pristine (-111) facet of m-ZrO2, C atom (bonded to 2 H, N and C; one of 3 alike) of intact adsorbed Zr(NEtMe)4, adsorption density 0.75 nm⁻² by PBEsol ΔSCF on r²SCAN+rVV10 geometries (remark: not checked against measurements) → C 1s CLS relative to the free Zr(NEtMe)4 molecule, C bound to 2 H, N and C -0.48 eV
a free-standing (201) film of 12 cation layers cut from antipolar orthorhombic (Pbca) Hf0.5Zr0.5O2, indexed on a 10.0 × 5.2 × 5.1 Å cell, Hf and Zr in alternate planes, bare by LDA on r²SCAN+rVV10 geometries (remark: not checked against measurements) → surface energy per unit area (mean of both faces) 1.8 J/m^2, ΔE_tot w.r.t. the bulk P21/c phase 369.1 meV per cation, energy of the parent bulk crystal relative to the bulk monoclinic (P21/c) phase 26.8 meV per cation, abs(E_vac(top face) − E_vac(bottom face)) 0.00 eV
elementary step MoOCl4* → MoOCl3* + Cl* on the Si termination of Mo3Si(110) at 14.8 nm⁻² H precoverage, slab area 1.35 × 10⁻¹⁴ cm² per cell by harmonic transition-state theory on rev-vdW-DF2 (remark: this method missed its lab check on clean surfaces' barriers; the saddle has no imaginary mode on a rigid slab; the layer rearranges into a higher form than its reference, and a lower one may exist; any barrier to entering the layer is left out; may be too fast, as any rise to the separated fragments isn't counted) → common logarithm of the reaction probability per surface collision from the gas phase at 300 °C, layer blocking not included 0.0
clean c-TaN(100) with a distorted structure, C atom (bonded to 3 H and N; one of 3 alike) of intact adsorbed NMe3, adsorption density 0.65 nm⁻² by r²SCAN on r²SCAN+rVV10 geometries (remark: the thin slab distorts; the surface is metastable, as it has a lower form; the hole is probably overscreened in this small cell) → atoms-in-molecules (AIM) charge on C with the core vacancy present and its charge counted -0.82 e, increase in the adsorbate's Bader electron population with the core hole (an overestimate of the charge transfer) 0.45
CH3CH(CH3)OH adsorbed on CH2CHCH2-precovered Ir(111) with 2.9 CH2CHCH2 per nm², slab area 1.03 × 10⁻¹⁴ cm² per cell by RPBE//rev-vdW-DF2 (remark: the same calculation in rev-vdW-DF2 missed its lab check on clean surfaces; the layer rearranges into a higher form than its reference, and a lower one may exist) → adsorption energy E_ads (negative = bound) 0.94 eV, coverage-induced change in adsorption energy from the clean surface (positive if weaker) 0.91 eV
gaseous ZnMe(nPr), name: methyl(propyl)zinc by binary-encounter-Bethe (BEB) theory on G0W0 levels//ωB97X-D3(BJ) (remark: this method missed its lab check) → maximum of the total ionization cross section σ_ion(E) for electron collisions 15.4 Å²
C (Fd-3m), Ag on C's site, charge +1, spin 1, about C3v symmetry by DD-PBE0 on HSE06 geometries → total spin population on the Ag atoms 0.31 electrons, total spin population on the C atoms 1.69 electrons
hydroxylated α-cristobalite SiO2(101) (single silanols, 4.9 OH/nm²), band of the Si-O stretch of OH bonded to Hf and Si (mixed with the Si-O stretch of OH bonded to Ga and Si; one mode per cell) at the reacting site after the step Ga-O-H* + HfCl4 → Ga-O-HfCl3* + HCl (earlier: GaMe3 binds at O-H and loses Me as CH4, then H2O replaces the grafted group's Me with OH, releasing CH4 (twice)), computational cell 1.6 nm² in area by DFT-PBEsol (remark: such values missed their lab check in r2SCAN+rVV10; another conformer than in r2SCAN+rVV10; the product may have lower forms) → harmonic vibrational frequency 827 1/cm
substitutional Nb on the Rh site 0.5 Å below the Si-terminated (011) surface of MnP-type RhSi, c > a > b cell setting by r²SCAN+rVV10 on rescaled rev-vdW-DF2 geometries (remark: the same calculation in rev-vdW-DF2 missed its lab check on pure metals) → substitutional formation energy E_form (Nb supplied by solid niobium, Rh removed to solid rhodium) 1.82 eV, segregation energy ΔE_seg referenced to a like site 3.3 Å beneath the surface (negative values favour this site) 0.05 eV
clean Ge(111) 2×2 surface with Ge adatoms, reaction Si2Cl6(g) → SiCl3* + SiCl3* (dissociative adsorption; SiCl3 goes to the Ge rest atom and SiCl3 to the Ge adatom) at an adatom and the nearest rest atom (bare Ge and bare Ge), slab model with a 1.66 nm² lateral cell by RPBE//r²SCAN+rVV10 (remark: not checked against measurements) → ΔE_ads before reaction (negative if bound) 0.28 eV, reaction energy from separated reactants to product -0.46 eV
amorphous oxide with a metal composition of In:Ga:Zn = 1:4:1, Zn atom (bonded to 5 O; 3.92 Å from the defect) at an O vacancy holding two H (charge 0; as two H on metals; the missing O was bonded to 3 Ga and 1 Zn; nearest metals Ga at 1.7 Å, Ga at 2.0 Å, Ga at 2.4 Å, Zn at 2.7 Å and Ga at 3.5 Å) by LAK on r²SCAN geometries (remark: such values missed their lab check; a learned potential made the glass; the sign means little, as η is near 1) → nuclear quadrupole coupling constant C_Q of ⁶⁷Zn -16.7 MHz
Co (Fm-3m), solute Al on the (111) surface, unreconstructed, with the B step (close-packed, with a triangular microfacet), on the vicinal (332) surface with terraces 11.3 Å wide, one Al per 7.3 Å of step, with Al in place of a top-layer Co atom at the step's foot by RPBE on rescaled PBEsol geometries → atomic magnetic moment of aluminum 0.1 Bohr magnetons